- TiN (titanium nitride), He diffusing interstitially: r2SCAN meta-GGA three-dimensional migration energy 0.80 eV
- CaMg(AsO4)F (space group C2/c), Mg vacancy: HSE06 hybrid DFT (+2/+1) thermodynamic transition level above the valence band edge 1.51 eV, (+2/+1) thermodynamic transition level below the conduction band edge 4.80 eV, (+1/0) thermodynamic transition level above the valence band edge 1.60 eV, donor ionization energy (+1/0) 4.71 eV, (0/-2) thermodynamic transition level above the valence band edge 1.81 eV, (0/-2) thermodynamic transition level below the conduction band edge 4.51 eV
- PbHI3 (space group P-1): r2SCAN+rVV10 nearest-neighbour H–I distance 1.67 Å, nearest-neighbour Pb–I distance 3.12 Å
- Hf0.5Zr0.5VSi (space group P4/nmm), configurationally random alloy: r2SCAN meta-GGA average sphere-integrated spin moment magnitude per V atom 0.14 Bohr magnetons
- monoclinic tungsten dioxide(0 1 0) slab, O termination above O and W, from the bulk band edges: r2SCAN+U electron affinity (EA) 4.75 eV
- copper indium oxide (Cu6InO8) (space group Fm-3m): r2SCAN meta-GGA formation energy -0.91 eV atom⁻¹
- Ba2MgB2S6 (space group C2/m), (001) surface, ending in Ba over 2 S, from the bulk band edges: r2SCAN meta-GGA electron affinity (EA) 2.56 eV
- Sc4In3Al (space group P4/mmm), (100) surface, ending in half a plane of Sc over In3Al: r2SCAN meta-GGA tensile surface stress τ averaged over in-plane directions 0.4 N/m